## hexagonal NaBa(CO3)F (space group P-6m2)
r2SCAN, of the electrons alone, at long wavelengths results
refractive index: 1.584
birefringence: 0.089